Relaxed structures from a DFT study of Si on Mo's site paired with one Mo vacancy in MoSi2 (I4/mmm)

They can include metastable forms and reference structures, such as a clean host or a free molecule. Learned potentials proposed many of the starting structures, and made any amorphous part.

A periodic cell (Mo98Si201), relaxed in r2SCAN:
299
Lattice="0 0 15.6363 0 -16.0089 0 16.0089 0 0" pbc="T T T"
Mo 9.597 -16.007 0.003
Mo 12.801 -16.007 0
Mo 3.22 -12.755 -0.001
Mo 6.404 -12.817 0.005
Mo 9.638 -12.806 0.002
Mo 3.201 -9.598 0.001
Mo 6.399 -9.61 0.004
Mo 12.767 -9.564 0.001
Mo -0.001 -6.435 0.002
Mo 3.201 -6.394 0.003
Mo 6.406 -6.411 0.004
Mo 9.601 -6.398 0.002
Mo 0.011 -3.201 0.005
Mo 3.221 -3.213 0.001
Mo 6.427 -3.224 0.003
Mo 9.614 -3.203 0.004
Mo 12.813 -3.196 0.004
Mo 6.416 -0.018 0.001
Mo 15.958 -0.017 -0.001
Si 0.786 -13.589 0.605
Si 4.841 -1.638 1.199
Si 4.76 -14.521 1.264
Si 8.006 -14.407 1.293
Si 11.218 -14.407 1.293
Si 14.372 -14.449 1.323
Si 1.642 -11.169 1.324
Si 4.795 -11.227 1.307
Si 7.999 -11.208 1.29
Si 11.193 -11.193 1.299
Si 1.601 -8.015 1.293
Si 4.811 -8.005 1.291
Si 7.999 -8.007 1.291
Si 11.177 -7.974 1.295
Si 14.396 -7.99 1.299
Si 1.601 -4.803 1.293
Si 4.824 -4.818 1.298
Si 8.015 -4.812 1.293
Si 11.21 -4.796 1.291
Si 14.411 -4.796 1.29
Si 1.715 -1.557 1.263
Si 8.021 -1.621 1.298
Si 11.209 -1.608 1.291
Si 14.43 -1.592 1.307
Si 14.273 -11.07 1.361
Mo 2.249 -15.055 1.751
Si 6.375 -12.833 2.613
Si 9.607 -12.809 2.629
Si 12.862 -12.799 2.624
Si 16.002 -9.659 2.624
Si 3.214 -9.607 2.629
Si 6.401 -9.619 2.629
Si 9.595 -9.607 2.626
Si 12.761 -9.558 2.647
Si 0.004 -6.404 2.629
Si 3.207 -6.412 2.628
Si 6.41 -6.416 2.63
Si 9.607 -6.404 2.628
Si 12.809 -6.392 2.626
Si 0.027 -3.172 2.613
Si 3.222 -3.24 2.629
Si 6.431 -3.228 2.627
Si 9.619 -3.208 2.63
Si 12.822 -3.198 2.629
Si 6.443 -0.019 2.629
Si 9.614 -0.004 2.628
Si 12.81 -0.011 2.629
Si 0.011 -15.96 2.657
Si 3.155 -12.816 2.658
Si 0.583 -13.388 2.928
Si 3.58 -0.377 2.862
Mo 4.801 -14.451 3.935
Mo 7.991 -14.415 3.914
Mo 11.224 -14.404 3.908
Mo 14.406 -14.405 3.93
Mo 1.599 -11.203 3.931
Mo 4.8 -11.228 3.911
Mo 8.001 -11.217 3.907
Mo 11.196 -11.208 3.905
Mo 14.368 -11.165 3.931
Mo 1.598 -8.021 3.908
Mo 4.802 -8.018 3.913
Mo 8.005 -8.011 3.912
Mo 11.2 -7.997 3.912
Mo 14.411 -7.993 3.905
Mo 1.609 -4.788 3.914
Mo 4.815 -4.831 3.921
Mo 8.021 -4.817 3.916
Mo 11.214 -4.802 3.912
Mo 14.42 -4.798 3.907
Mo 1.645 -1.598 3.935
Mo 8.034 -1.612 3.921
Mo 11.221 -1.599 3.913
Mo 14.431 -1.597 3.911
Mo 4.933 -1.73 4.008
Si 0.045 -15.99 5.204
Si 3.108 -15.914 5.231
Si 3.185 -12.851 5.205
Si 6.396 -12.817 5.202
Si 9.604 -12.809 5.197
Si 12.8 -12.793 5.205
Si 15.954 -12.751 5.198
Si 3.203 -9.621 5.206
Si 6.402 -9.617 5.197
Si 9.602 -9.612 5.194
Si 12.82 -9.617 5.194
Si 15.996 -9.597 5.205
Si 0.003 -6.401 5.197
Si 3.206 -6.414 5.201
Si 6.411 -6.418 5.205
Si 9.609 -6.406 5.202
Si 12.815 -6.399 5.194
Si 6.472 -3.269 5.246
Si 0.011 -3.193 5.202
Si 3.229 -3.231 5.234
Si 9.621 -3.208 5.205
Si 12.82 -3.199 5.197
Si 6.433 -0.026 5.234
Si 9.617 -0.003 5.201
Si 12.824 0 5.206
Si 1.595 -14.401 6.548
Si 4.824 -14.425 6.543
Si 8.01 -14.412 6.537
Si 11.21 -14.409 6.53
Si 14.405 -14.413 6.53
Si 1.607 -11.202 6.53
Si 4.793 -11.225 6.528
Si 8.001 -11.211 6.529
Si 11.2 -11.202 6.527
Si 14.399 -11.196 6.532
Si 1.603 -8.007 6.53
Si 4.805 -8.012 6.533
Si 8.004 -8.011 6.531
Si 11.204 -8.001 6.525
Si 14.405 -7.997 6.527
Si 1.606 -4.807 6.537
Si 4.812 -4.817 6.545
Si 8.024 -4.821 6.546
Si 11.214 -4.801 6.531
Si 14.414 -4.798 6.529
Si 1.619 -1.621 6.543
Si 8.02 -1.609 6.545
Si 11.215 -1.602 6.533
Si 14.428 -1.59 6.528
Si 4.812 -1.609 6.557
Mo -0.001 -12.805 7.803
Mo 3.204 -12.814 7.821
Mo 6.406 -12.811 7.825
Mo 9.604 -12.809 7.817
Mo 12.801 -12.805 7.82
Mo -0.001 -9.598 7.82
Mo 3.204 -9.606 7.823
Mo 6.4 -9.613 7.817
Mo 9.6 -9.605 7.815
Mo 12.796 -9.593 7.811
Mo 0.003 -6.401 7.817
Mo 3.204 -6.407 7.822
Mo 6.408 -6.412 7.825
Mo 9.607 -6.404 7.82
Mo 12.808 -6.397 7.815
Mo 0.005 -3.203 7.825
Mo 3.209 -3.212 7.839
Mo 6.419 -3.216 7.839
Mo 9.614 -3.205 7.825
Mo 12.815 -3.197 7.817
Mo 0.008 -0.001 7.821
Mo 3.212 -0.009 7.827
Mo 6.415 -0.006 7.839
Mo 9.61 -0.001 7.822
Mo 12.809 -0.001 7.823
Si 1.601 -14.408 9.112
Si 4.812 -14.409 9.116
Si 8.008 -14.409 9.111
Si 11.203 -14.409 9.104
Si 14.402 -14.41 9.103
Si 1.604 -11.199 9.104
Si 4.803 -11.209 9.108
Si 8 -11.207 9.105
Si 11.196 -11.202 9.096
Si 14.397 -11.194 9.087
Si 1.603 -8 9.104
Si 4.805 -8.008 9.108
Si 8 -8.008 9.106
Si 11.197 -7.994 9.096
Si 14.405 -7.993 9.096
Si 1.603 -4.805 9.111
Si 4.809 -4.809 9.116
Si 8.007 -4.804 9.114
Si 11.21 -4.797 9.106
Si 14.41 -4.797 9.105
Si 1.603 -1.609 9.115
Si 4.811 -1.608 9.121
Si 8.012 -1.606 9.116
Si 11.211 -1.602 9.108
Si 14.412 -1.601 9.108
Si 3.201 -16.007 10.427
Si 3.207 -12.796 10.442
Si 6.403 -12.805 10.443
Si 9.596 -12.806 10.434
Si 12.791 -12.803 10.418
Si 16.006 -12.803 10.401
Si 3.205 -9.603 10.435
Si 6.396 -9.611 10.441
Si 9.589 -9.6 10.429
Si 12.79 -9.588 10.399
Si 16.006 -9.588 10.418
Si 0 -6.394 10.434
Si 3.205 -6.403 10.441
Si 6.402 -6.405 10.442
Si 9.59 -6.388 10.431
Si 12.803 -6.386 10.429
Si -0.001 -3.2 10.443
Si 3.205 -3.207 10.449
Si 9.608 -3.2 10.442
Si 12.814 -3.193 10.441
Si 6.41 -0.002 10.449
Si 9.606 -0.003 10.44
Si 12.806 -0.002 10.435
Si 15.999 -0.004 10.442
Si 6.406 -3.204 10.451
Mo 1.596 -14.402 11.683
Mo 4.803 -14.416 11.738
Mo 8.007 -14.406 11.73
Mo 11.203 -14.402 11.727
Mo 14.397 -14.401 11.723
Mo 1.594 -11.194 11.724
Mo 4.8 -11.205 11.726
Mo 8 -11.208 11.731
Mo 11.189 -11.193 11.714
Mo 14.373 -11.17 11.678
Mo 1.596 -8 11.727
Mo 4.799 -8.004 11.73
Mo 7.998 -8.003 11.727
Mo 11.18 -7.977 11.707
Mo 14.396 -7.986 11.714
Mo 1.6 -4.804 11.73
Mo 4.805 -4.804 11.732
Mo 8.004 -4.801 11.731
Mo 11.206 -4.795 11.727
Mo 14.411 -4.797 11.731
Mo 1.61 -1.601 11.737
Mo 8.007 -1.602 11.732
Mo 11.207 -1.597 11.73
Mo 14.408 -1.597 11.726
Mo 4.797 -1.594 11.759
Si 16.003 -12.801 12.89
Si 12.691 -9.489 12.927
Si 3.186 -15.992 12.95
Si 0.051 -15.949 13.048
Si 3.143 -12.857 13.049
Si 6.391 -12.811 13.018
Si 9.601 -12.804 13.01
Si 12.783 -12.812 12.978
Si 0.006 -9.58 12.979
Si 3.21 -9.601 13.005
Si 6.401 -9.605 13.017
Si 9.582 -9.595 13.008
Si 3.204 -6.401 13.017
Si 6.405 -6.405 13.017
Si 9.594 -6.391 13.012
Si 12.798 -6.379 13.008
Si 16.007 -6.398 13.01
Si 0.005 -3.189 13.018
Si 3.204 -3.213 13.024
Si 6.4 -3.197 13.026
Si 9.608 -3.203 13.017
Si 12.808 -3.198 13.017
Si 6.416 -0.001 13.024
Si 9.604 -0.001 13.017
Si 12.803 -0.007 13.005
Si 14.11 -10.906 14.12
Si 14.371 -14.496 14.325
Si 8.012 -14.403 14.347
Si 11.204 -14.416 14.344
Si 1.689 -11.168 14.326
Si 4.808 -11.214 14.338
Si 11.17 -11.185 14.334
Si 1.611 -8.001 14.344
Si 11.167 -7.964 14.347
Si 14.388 -7.968 14.334
Si 1.597 -4.809 14.348
Si 4.818 -4.815 14.348
Si 8.009 -4.806 14.35
Si 8.018 -1.615 14.348
Si 14.417 -1.604 14.338
Si 4.835 -14.416 14.356
Si 7.994 -11.209 14.355
Si 4.809 -8.004 14.353
Si 7.995 -8.004 14.352
Si 11.207 -4.792 14.352
Si 14.412 -4.791 14.355
Si 1.61 -1.632 14.356
Si 4.806 -1.603 14.374
Si 11.207 -1.606 14.353
Si 2.183 -14.989 14.848
Si 15.472 -12.27 15.191
Mo 12.876 -12.769 15.61
Mo 15.971 -9.674 15.61
Mo 9.6 -9.601 15.634
Mo 12.803 -6.397 15.634

A periodic cell (Mo98Si201), relaxed in r2SCAN:
299
Lattice="0 0 15.6363 0 -16.0089 0 16.0089 0 0" pbc="T T T"
Mo 16.005 -16.005 0
Mo 3.201 -12.847 0
Mo 6.397 -12.822 0
Mo 9.616 -12.811 0
Mo 12.81 -12.81 0
Mo 6.348 -9.601 0
Mo 9.57 -9.61 0
Mo 12.8 -9.605 0
Mo 15.969 -9.605 0
Si 3.408 -9.398 0
Mo 3.205 -6.458 0
Mo 6.412 -6.394 0
Mo 9.599 -6.405 0
Mo 12.8 -6.403 0
Mo 15.993 -6.41 0
Mo 3.196 -3.236 0
Mo 6.401 -3.207 0
Mo 9.604 -3.202 0
Mo 12.803 -3.204 0
Mo 16.004 -3.19 0
Mo 3.201 -0.007 0
Mo 6.403 -0.006 0
Mo 9.602 -0.003 0
Mo 12.801 -0.005 0
Si 1.384 -11.422 1.243
Si 1.557 -14.399 1.266
Si 4.803 -14.437 1.298
Si 8.01 -14.425 1.288
Si 11.204 -14.424 1.292
Si 14.423 -14.392 1.257
Si 4.822 -11.281 1.287
Si 8.005 -11.223 1.291
Si 11.203 -11.204 1.292
Si 14.416 -11.249 1.266
Si 1.525 -7.984 1.288
Si 8.015 -7.996 1.295
Si 11.201 -8.006 1.287
Si 14.378 -8.003 1.298
Si 4.907 -7.899 1.338
Si 1.583 -4.802 1.291
Si 4.811 -4.791 1.295
Si 8.019 -4.787 1.291
Si 11.203 -4.8 1.288
Si 14.39 -4.796 1.288
Si 1.602 -1.603 1.292
Si 4.8 -1.605 1.287
Si 8.006 -1.603 1.288
Si 11.205 -1.601 1.287
Si 14.391 -1.602 1.292
Si 3.185 -16.006 2.619
Si 12.814 -16.001 2.618
Si 3.196 -12.825 2.61
Si 6.406 -12.826 2.627
Si 9.605 -12.815 2.624
Si 12.792 -12.815 2.62
Si 15.985 -12.83 2.648
Si 3.181 -9.625 2.638
Si 6.41 -9.616 2.619
Si 9.6 -9.61 2.625
Si 12.809 -9.621 2.619
Si 15.99 -9.61 2.61
Si 3.19 -6.396 2.619
Si 6.429 -6.378 2.642
Si 9.607 -6.403 2.624
Si 12.795 -6.404 2.624
Si 15.989 -6.4 2.627
Si 3.196 -3.206 2.625
Si 6.404 -3.199 2.624
Si 9.606 -3.2 2.625
Si 12.799 -3.202 2.625
Si 16 -3.201 2.624
Si 6.402 -0.011 2.624
Si 9.604 -0.007 2.625
Si 16 -0.015 2.62
Mo 1.589 -14.413 3.904
Mo 4.797 -14.415 3.913
Mo 7.999 -14.411 3.908
Mo 11.2 -14.412 3.912
Mo 14.405 -14.41 3.9
Mo 1.597 -11.209 3.885
Mo 4.789 -11.207 3.882
Mo 7.995 -11.211 3.906
Mo 11.199 -11.209 3.91
Mo 14.402 -11.217 3.904
Mo 1.599 -8.017 3.882
Mo 4.796 -8.01 3.891
Mo 7.997 -8.008 3.909
Mo 11.2 -8.011 3.906
Mo 14.4 -8.009 3.913
Mo 1.595 -4.812 3.906
Mo 4.798 -4.809 3.909
Mo 8.002 -4.804 3.912
Mo 11.201 -4.805 3.91
Mo 14.404 -4.808 3.908
Mo 1.597 -1.608 3.91
Mo 4.796 -1.606 3.906
Mo 8.001 -1.605 3.91
Mo 11.204 -1.602 3.909
Mo 14.403 -1.606 3.912
Si 3.199 -12.817 5.196
Si 6.397 -12.814 5.198
Si 9.6 -12.813 5.199
Si 12.796 -12.812 5.2
Si 16.004 -12.811 5.198
Si 3.195 -9.611 5.199
Si 6.401 -9.61 5.197
Si 9.601 -9.61 5.199
Si 12.798 -9.609 5.197
Si 15.998 -9.607 5.196
Si 3.196 -6.405 5.197
Si 6.399 -6.407 5.204
Si 9.603 -6.407 5.199
Si 12.8 -6.408 5.198
Si 16.001 -6.409 5.198
Si 3.196 -3.205 5.199
Si 6.399 -3.203 5.199
Si 9.605 -3.201 5.2
Si 12.802 -3.204 5.199
Si 16.002 -3.206 5.199
Si 3.197 -0.008 5.198
Si 6.398 -0.006 5.198
Si 9.602 -0.004 5.199
Si 12.801 -0.005 5.199
Si 16.003 -0.01 5.2
Si 1.595 -14.416 6.531
Si 4.797 -14.415 6.532
Si 7.999 -14.414 6.531
Si 11.201 -14.414 6.532
Si 14.4 -14.415 6.53
Si 1.595 -11.211 6.526
Si 4.797 -11.213 6.528
Si 7.999 -11.212 6.531
Si 11.2 -11.211 6.532
Si 14.399 -11.211 6.531
Si 1.593 -8.009 6.528
Si 4.799 -8.007 6.529
Si 8 -8.008 6.532
Si 11.2 -8.008 6.531
Si 14.4 -8.009 6.532
Si 1.594 -4.807 6.531
Si 4.798 -4.806 6.532
Si 8.002 -4.804 6.531
Si 11.202 -4.806 6.531
Si 14.401 -4.807 6.531
Si 1.595 -1.606 6.532
Si 4.798 -1.606 6.531
Si 8 -1.605 6.531
Si 11.202 -1.604 6.531
Si 14.402 -1.605 6.532
Mo 3.195 -12.81 7.818
Mo 6.395 -12.81 7.818
Mo 9.599 -12.81 7.818
Mo 12.802 -12.811 7.818
Mo 16.004 -12.811 7.818
Mo 3.198 -9.608 7.818
Mo 6.394 -9.611 7.818
Mo 9.597 -9.61 7.818
Mo 12.801 -9.609 7.818
Mo 16.005 -9.611 7.818
Mo 3.195 -6.412 7.818
Mo 6.398 -6.408 7.818
Mo 9.599 -6.409 7.818
Mo 12.802 -6.409 7.818
Mo 16.005 -6.411 7.818
Mo 3.196 -3.209 7.818
Mo 6.397 -3.207 7.818
Mo 9.601 -3.205 7.818
Mo 12.803 -3.206 7.818
Mo 16.005 -3.207 7.818
Mo 3.197 -0.005 7.818
Mo 6.397 -0.004 7.818
Mo 9.6 -0.004 7.818
Mo 12.801 -0.005 7.818
Mo 16.004 -0.004 7.818
Si 1.595 -14.416 9.105
Si 4.797 -14.415 9.104
Si 7.999 -14.414 9.105
Si 11.201 -14.414 9.104
Si 14.4 -14.415 9.106
Si 1.595 -11.211 9.11
Si 4.797 -11.213 9.108
Si 7.999 -11.212 9.105
Si 11.2 -11.211 9.104
Si 14.399 -11.211 9.105
Si 1.593 -8.009 9.108
Si 4.799 -8.007 9.107
Si 8 -8.008 9.104
Si 11.2 -8.008 9.105
Si 14.4 -8.009 9.104
Si 1.594 -4.807 9.105
Si 4.798 -4.806 9.104
Si 8.002 -4.804 9.104
Si 11.202 -4.806 9.105
Si 14.401 -4.807 9.105
Si 1.595 -1.606 9.104
Si 4.798 -1.606 9.105
Si 8 -1.605 9.105
Si 11.202 -1.604 9.105
Si 14.402 -1.605 9.104
Si 3.199 -12.817 10.44
Si 6.397 -12.814 10.437
Si 9.6 -12.813 10.437
Si 12.796 -12.812 10.436
Si 16.004 -12.811 10.438
Si 3.195 -9.611 10.437
Si 6.401 -9.61 10.439
Si 9.601 -9.61 10.437
Si 12.798 -9.609 10.438
Si 15.998 -9.607 10.44
Si 3.196 -6.405 10.439
Si 6.399 -6.407 10.432
Si 9.603 -6.407 10.437
Si 12.8 -6.408 10.438
Si 16.001 -6.409 10.437
Si 3.196 -3.205 10.437
Si 6.399 -3.203 10.437
Si 9.605 -3.201 10.436
Si 12.802 -3.204 10.437
Si 16.002 -3.206 10.437
Si 3.197 -0.008 10.438
Si 6.398 -0.006 10.437
Si 9.602 -0.004 10.437
Si 12.801 -0.005 10.437
Si 16.003 -0.01 10.436
Mo 1.589 -14.413 11.732
Mo 4.797 -14.415 11.723
Mo 7.999 -14.412 11.728
Mo 11.2 -14.412 11.724
Mo 14.405 -14.41 11.736
Mo 7.995 -11.211 11.73
Mo 11.199 -11.209 11.726
Mo 14.402 -11.217 11.732
Mo 4.796 -8.01 11.745
Mo 7.997 -8.008 11.727
Mo 11.2 -8.011 11.73
Mo 14.4 -8.009 11.723
Mo 1.595 -4.812 11.73
Mo 4.798 -4.809 11.727
Mo 8.002 -4.804 11.724
Mo 11.201 -4.806 11.726
Mo 14.404 -4.808 11.728
Mo 1.597 -1.608 11.726
Mo 4.796 -1.606 11.73
Mo 8.001 -1.605 11.726
Mo 11.204 -1.602 11.727
Mo 14.403 -1.606 11.724
Mo 1.597 -11.209 11.751
Mo 4.789 -11.207 11.753
Mo 1.599 -8.017 11.753
Si 3.185 -16.006 13.016
Si 12.814 -16.001 13.018
Si 3.196 -12.825 13.026
Si 6.406 -12.826 13.009
Si 9.605 -12.815 13.012
Si 12.792 -12.815 13.015
Si 15.985 -12.83 12.988
Si 3.181 -9.625 12.998
Si 6.41 -9.616 13.016
Si 9.6 -9.61 13.011
Si 12.809 -9.621 13.016
Si 15.99 -9.61 13.026
Si 3.19 -6.396 13.016
Si 6.429 -6.378 12.994
Si 9.607 -6.403 13.011
Si 12.795 -6.404 13.012
Si 15.989 -6.4 13.009
Si 3.196 -3.206 13.011
Si 6.404 -3.199 13.011
Si 9.606 -3.2 13.011
Si 12.799 -3.203 13.011
Si 16 -3.201 13.012
Si 6.403 -0.011 13.012
Si 9.604 -0.007 13.011
Si 16.001 -0.015 13.015
Si 4.803 -14.437 14.338
Si 8.01 -14.425 14.347
Si 11.204 -14.424 14.343
Si 4.822 -11.281 14.348
Si 8.005 -11.223 14.345
Si 11.203 -11.204 14.344
Si 1.525 -7.985 14.348
Si 8.015 -7.996 14.341
Si 11.201 -8.006 14.349
Si 14.378 -8.003 14.338
Si 4.907 -7.899 14.298
Si 1.583 -4.802 14.345
Si 4.811 -4.791 14.341
Si 8.019 -4.787 14.345
Si 11.203 -4.8 14.348
Si 14.39 -4.796 14.347
Si 1.602 -1.603 14.344
Si 4.8 -1.605 14.349
Si 8.006 -1.603 14.348
Si 11.205 -1.601 14.348
Si 14.391 -1.602 14.343
Si 1.557 -14.399 14.37
Si 14.423 -14.392 14.379
Si 1.384 -11.422 14.393
Si 14.416 -11.249 14.37

A periodic cell (Mo98Si201), relaxed in r2SCAN:
299
Lattice="0 0 15.6363 0 -16.0089 0 16.0089 0 0" pbc="T T T"
Mo 6.394 -16.004 0.004
Mo 6.415 -12.795 0.002
Mo 9.589 -12.805 0
Mo 6.429 -9.581 0.004
Mo 9.613 -9.598 0.002
Mo 12.806 -9.604 0.004
Mo 3.245 -9.543 0.007
Mo 0.001 -6.41 0.002
Mo 3.206 -6.408 0.003
Mo 6.411 -6.389 0.003
Mo 9.608 -6.399 0.001
Mo 12.809 -6.411 0.002
Mo 3.198 -3.196 0.012
Mo 6.406 -3.196 0.001
Mo 9.602 -3.203 0.002
Mo 12.8 -3.216 0.001
Mo 16.003 -3.204 0.008
Mo 3.24 -0.017 0.026
Mo 9.608 -0.006 0.002
Mo 12.767 -0.029 -0.001
Si 0.103 -12.406 0.235
Si 14.573 -14.518 1.077
Si 14.427 -1.574 1.248
Si 4.807 -14.373 1.274
Si 8.005 -14.416 1.294
Si 11.196 -14.416 1.297
Si 1.815 -11.155 1.299
Si 4.811 -11.203 1.26
Si 8.012 -11.191 1.295
Si 11.184 -11.2 1.297
Si 14.299 -11.192 1.317
Si 1.605 -7.989 1.299
Si 4.841 -7.974 1.301
Si 8.016 -7.989 1.293
Si 11.198 -7.993 1.29
Si 14.404 -8.002 1.29
Si 1.609 -4.801 1.294
Si 4.801 -4.786 1.285
Si 8.008 -4.796 1.289
Si 11.206 -4.803 1.288
Si 14.399 -4.804 1.292
Si 1.565 -1.619 1.296
Si 4.802 -1.608 1.294
Si 8.005 -1.606 1.289
Si 11.196 -1.621 1.294
Si 1.44 -14.846 1.384
Si 6.403 -16.007 2.621
Si 3.211 -12.822 2.608
Si 6.419 -12.798 2.619
Si 9.604 -12.809 2.626
Si 12.81 -12.841 2.597
Si 0.022 -9.612 2.61
Si 3.238 -9.554 2.64
Si 6.405 -9.606 2.621
Si 9.605 -9.598 2.626
Si 12.79 -9.591 2.634
Si 0 -6.402 2.626
Si 3.211 -6.395 2.628
Si 6.414 -6.391 2.627
Si 9.607 -6.399 2.626
Si 12.806 -6.403 2.623
Si 3.199 -3.198 2.626
Si 6.407 -3.203 2.624
Si 9.605 -3.205 2.625
Si 12.817 -3.194 2.615
Si 16.003 -3.224 2.627
Si 3.257 -0.029 2.632
Si 9.606 -0.006 2.624
Si 12.804 -0.006 2.604
Si 16.005 -12.774 2.674
Si 15.943 -0.111 2.686
Mo 1.6 -14.419 3.867
Mo 4.805 -14.398 3.898
Mo 8.006 -14.408 3.912
Mo 11.207 -14.411 3.909
Mo 14.427 -14.419 3.861
Mo 1.63 -11.193 3.9
Mo 4.81 -11.199 3.904
Mo 8.01 -11.202 3.914
Mo 11.21 -11.207 3.911
Mo 14.408 -11.207 3.909
Mo 1.602 -8.004 3.913
Mo 4.816 -7.993 3.921
Mo 8.009 -8.001 3.914
Mo 11.209 -8.004 3.913
Mo 14.415 -8.016 3.906
Mo 1.603 -4.81 3.916
Mo 4.807 -4.801 3.913
Mo 8.008 -4.801 3.914
Mo 11.208 -4.806 3.911
Mo 14.407 -4.813 3.915
Mo 1.606 -1.62 3.93
Mo 4.812 -1.609 3.923
Mo 8.003 -1.6 3.911
Mo 11.204 -1.607 3.914
Mo 14.394 -1.623 3.921
Si 0.009 -12.801 5.201
Si 3.204 -12.807 5.188
Si 6.413 -12.803 5.199
Si 9.607 -12.809 5.198
Si 12.807 -12.812 5.186
Si 0.003 -9.603 5.2
Si 3.211 -9.596 5.208
Si 6.408 -9.604 5.202
Si 9.609 -9.605 5.201
Si 12.808 -9.608 5.204
Si 0.001 -6.406 5.202
Si 3.207 -6.401 5.204
Si 6.411 -6.398 5.205
Si 9.607 -6.402 5.202
Si 12.808 -6.408 5.2
Si 0.001 -3.218 5.208
Si 3.208 -3.211 5.206
Si 6.409 -3.204 5.204
Si 9.606 -3.202 5.2
Si 12.799 -3.216 5.204
Si 0.002 -0.008 5.199
Si 3.207 -0.008 5.201
Si 6.406 0 5.201
Si 9.605 -0.003 5.198
Si 12.803 -0.003 5.19
Si 1.609 -14.413 6.525
Si 4.806 -14.409 6.528
Si 8.004 -14.409 6.532
Si 11.207 -14.411 6.526
Si 14.406 -14.412 6.513
Si 1.609 -11.205 6.528
Si 4.808 -11.203 6.529
Si 8.007 -11.203 6.533
Si 11.207 -11.207 6.53
Si 14.409 -11.21 6.528
Si 1.604 -8.005 6.536
Si 4.81 -8.001 6.537
Si 8.008 -8.003 6.534
Si 11.207 -8.006 6.534
Si 14.409 -8.008 6.534
Si 1.603 -4.808 6.536
Si 4.807 -4.804 6.535
Si 8.007 -4.802 6.535
Si 11.204 -4.808 6.533
Si 14.406 -4.809 6.534
Si 1.605 -1.609 6.533
Si 4.806 -1.605 6.535
Si 8.004 -1.603 6.532
Si 11.204 -1.605 6.529
Si 14.402 -1.609 6.528
Mo 0.004 -12.809 7.804
Mo 3.206 -12.805 7.813
Mo 6.402 -12.805 7.82
Mo 9.605 -12.807 7.817
Mo 12.809 -12.807 7.811
Mo 0.003 -9.612 7.824
Mo 3.204 -9.606 7.823
Mo 6.406 -9.604 7.823
Mo 9.608 -9.606 7.82
Mo 12.813 -9.611 7.823
Mo 0 -6.409 7.822
Mo 3.204 -6.406 7.823
Mo 6.407 -6.402 7.823
Mo 9.608 -6.405 7.822
Mo 12.809 -6.41 7.821
Mo 3.204 -3.207 7.821
Mo 6.404 -3.202 7.822
Mo 9.605 -3.204 7.819
Mo 12.804 -3.209 7.82
Mo 16.006 -3.207 7.82
Mo 3.203 -0.001 7.811
Mo 6.404 0 7.818
Mo 9.604 -0.002 7.816
Mo 12.804 -0.004 7.808
Mo 16.007 -0.006 7.799
Si 1.605 -14.418 9.104
Si 4.805 -14.414 9.107
Si 8.002 -14.411 9.106
Si 11.199 -14.412 9.099
Si 14.401 -14.413 9.091
Si 1.603 -11.21 9.109
Si 4.806 -11.205 9.111
Si 8.005 -11.206 9.107
Si 11.206 -11.207 9.104
Si 14.411 -11.212 9.109
Si 1.603 -8.006 9.111
Si 4.808 -8.001 9.109
Si 8.007 -8.003 9.11
Si 11.209 -8.007 9.11
Si 14.41 -8.009 9.111
Si 1.602 -4.803 9.109
Si 4.805 -4.801 9.111
Si 8.005 -4.8 9.11
Si 11.206 -4.806 9.109
Si 14.407 -4.806 9.108
Si 1.602 -1.605 9.103
Si 4.8 -1.601 9.109
Si 8.002 -1.603 9.107
Si 11.203 -1.606 9.102
Si 14.402 -1.608 9.1
Si 16.004 -16.003 10.409
Si 3.204 -12.824 10.422
Si 6.404 -12.809 10.442
Si 9.6 -12.81 10.436
Si 12.795 -12.817 10.426
Si 16.003 -12.83 10.426
Si 0.006 -9.614 10.447
Si 3.209 -9.602 10.441
Si 6.405 -9.605 10.443
Si 9.606 -9.605 10.439
Si 12.811 -9.614 10.444
Si 0.002 -6.403 10.441
Si 3.203 -6.397 10.441
Si 6.406 -6.394 10.441
Si 9.607 -6.402 10.441
Si 12.81 -6.405 10.441
Si -0.001 -3.209 10.436
Si 3.202 -3.204 10.442
Si 6.396 -3.194 10.444
Si 9.604 -3.203 10.439
Si 12.801 -3.208 10.438
Si 3.202 -0.008 10.441
Si 6.398 -0.001 10.439
Si 9.598 -0.004 10.435
Si 12.792 -0.004 10.422
Mo 1.593 -14.421 11.686
Mo 4.809 -14.405 11.732
Mo 8.001 -14.41 11.726
Mo 11.186 -14.412 11.718
Mo 14.361 -14.415 11.664
Mo 8.005 -11.203 11.727
Mo 11.208 -11.205 11.724
Mo 1.605 -8 11.727
Mo 4.812 -7.997 11.725
Mo 8.008 -8 11.728
Mo 11.211 -8.007 11.729
Mo 14.412 -8.016 11.733
Mo 1.6 -4.804 11.73
Mo 4.8 -4.796 11.733
Mo 8.005 -4.799 11.728
Mo 11.208 -4.805 11.729
Mo 14.407 -4.806 11.728
Mo 1.592 -1.613 11.712
Mo 4.793 -1.596 11.73
Mo 7.999 -1.6 11.729
Mo 11.201 -1.608 11.721
Mo 14.406 -1.6 11.729
Mo 1.616 -11.204 11.764
Mo 4.796 -11.212 11.754
Mo 14.434 -11.242 11.772
Si 16.002 -0.047 12.918
Si 0.061 -12.871 12.977
Si 3.177 -12.863 12.958
Si 6.41 -12.808 13.025
Si 9.595 -12.809 13.009
Si 12.78 -12.825 13.008
Si 0.006 -9.599 13.021
Si 3.238 -9.557 13.01
Si 6.413 -9.598 13.019
Si 9.606 -9.598 13.015
Si 12.799 -9.599 13.014
Si 0.001 -6.396 13.017
Si 3.207 -6.387 13.016
Si 6.412 -6.389 13.015
Si 9.607 -6.398 13.014
Si 12.807 -6.404 13.017
Si 0.009 -3.201 13.025
Si 3.173 -3.166 13.03
Si 6.398 -3.197 13.018
Si 9.603 -3.204 13.015
Si 12.817 -3.197 13.022
Si 6.391 -0.005 13.015
Si 9.596 -0.009 13.01
Si 12.788 -0.013 13.006
Si 3.122 -15.97 13.058
Si 4.833 -14.409 14.347
Si 8.005 -14.418 14.345
Si 11.175 -14.418 14.341
Si 14.206 -14.415 14.288
Si 8.012 -11.191 14.345
Si 11.191 -11.204 14.342
Si 1.748 -11.053 14.331
Si 1.609 -7.98 14.342
Si 4.839 -7.972 14.343
Si 11.2 -7.996 14.35
Si 14.399 -4.804 14.347
Si 4.788 -1.603 14.345
Si 11.201 -1.619 14.341
Si 4.855 -11.163 14.383
Si 14.327 -11.185 14.353
Si 8.012 -7.991 14.351
Si 14.408 -8.007 14.355
Si 1.609 -4.785 14.351
Si 4.802 -4.788 14.353
Si 8.006 -4.795 14.35
Si 11.207 -4.801 14.35
Si 7.999 -1.603 14.352
Si 14.421 -1.592 14.382
Si 1.484 -1.45 14.403
Mo 0.587 -14.527 14.805
Si 2.65 -13.361 15.306
Mo 12.741 -12.805 15.633
Mo 0.017 -9.649 15.627
